Simulation summary

According to r²SCAN on r²SCAN+rVV10 geometries, an unsupported (111) nanosheet comprising 6 cationic layers of m-Hf0.5Zr0.5O2 (P21/c) (Hf and Zr in alternate planes, bare, doped with 1 Ge for Hf per 49 Å² cell, dopants in the second cation layer) (remark: the same calculation in r2SCAN+rVV10 missed its lab check) has an energy change on moving Ge from the film's middle to the site, negative if favorable of -0.413 eV per Ge.